Simulation summary

RbMgCl3 [Pm-3m], -0.5% biaxial strain in the (110) plane
functional: PBEsol
energy difference ΔE with respect to the unstrained lattice: 0.336 meV atom⁻¹
average in-plane stress (tensile positive): -0.355 GPa

ZnPd6Hf [P4/mmm], biaxially strained by +1.5% in the (001) plane, cell otherwise fixed
functional: SevenNet-0 (machine-learned potential)
energy difference ΔE with respect to the unstrained lattice: 7.543 meV atom⁻¹
average in-plane stress (tensile positive): 4.927 GPa

Zr4P2Se3S [Pm], under uniaxial strain of -1.5% in the [100] direction
functional: rVV10
energy difference ΔE with respect to the unstrained lattice: 2.003 meV atom⁻¹
uniaxial stress (tension positive): -1.925 GPa

cubic BAs, under uniaxial strain of -2% in the [001] direction
functional: PBEsol
energy difference ΔE with respect to the unstrained lattice: 4.260 meV atom⁻¹
uniaxial stress (tension positive): -4.883 GPa

Sc2RuPt [P4/mmm], +3% biaxial strain in the (100) plane
functional: HSE06
energy difference ΔE with respect to the unstrained lattice: 29.72 meV atom⁻¹
average in-plane stress (tensile positive): 9.065 GPa

TlAgSe [Pnma], biaxially strained by -2.4% in the (010) plane, cell otherwise fixed
functional: r2SCAN
energy difference ΔE with respect to the unstrained lattice: 8.943 meV atom⁻¹
average in-plane stress (tensile positive): -2.584 GPa

ZrCa6Se8 [Fm-3m], -2.4% (111) biaxial strain
functional: r2SCAN
energy difference ΔE with respect to the unstrained lattice: 9.173 meV atom⁻¹
average in-plane stress (tensile positive): -2.321 GPa

zinc-blende InP, biaxially strained by -2.25% in the (110) plane, cell otherwise fixed
functional: TM
energy difference ΔE with respect to the unstrained lattice: 14.08 meV atom⁻¹
average in-plane stress (tensile positive): -4.042 GPa

ZnSrO2 [R-3m], -1% (10-10) biaxial strain
functional: r2SCAN
energy difference ΔE with respect to the unstrained lattice: 1.672 meV atom⁻¹
average in-plane stress (tensile positive): -1.416 GPa

ordered Mg0.6Zn0.4O [R-3m], +0.8% (0001) biaxial strain
functional: PBEsol
energy difference ΔE with respect to the unstrained lattice: 1.226 meV atom⁻¹
average in-plane stress (tensile positive): 2.843 GPa

La2Zn2AsSbO2 [P4mm], +1.6% biaxial strain in the (001) plane
functional: PBEsol
energy difference ΔE with respect to the unstrained lattice: 4.483 meV atom⁻¹
average in-plane stress (tensile positive): 2.222 GPa

In3Al2GaSb6 [P31m], +1.5% biaxial strain in the (0001) plane
functional: LDA
energy difference ΔE with respect to the unstrained lattice: 4.664 meV atom⁻¹
average in-plane stress (tensile positive): 1.568 GPa

CdZnGeSe4 [I-4], -1.2% uniaxial strain along [100]
functional: PET-MAD-S 1.6+D3(BJ) (machine-learned potential)
energy difference ΔE with respect to the unstrained lattice: 0.227 meV atom⁻¹
uniaxial stress (tension positive): -0.295 GPa

Ga3In4P3As4 [R3m], under uniaxial strain of -3% in the [0001] direction
functional: r2SCAN
energy difference ΔE with respect to the unstrained lattice: 8.608 meV atom⁻¹
uniaxial stress (tension positive): -3.665 GPa

Ag2AsS3 [Imm2], -1.5% (100) biaxial strain
functional: r2SCAN
energy difference ΔE with respect to the unstrained lattice: 2.567 meV atom⁻¹
average in-plane stress (tensile positive): -1.219 GPa

rutile SnO2, under uniaxial strain of +1.6% in the [110] direction
functional: r2SCAN
energy difference ΔE with respect to the unstrained lattice: 3.378 meV atom⁻¹
uniaxial stress (tension positive): 5.510 GPa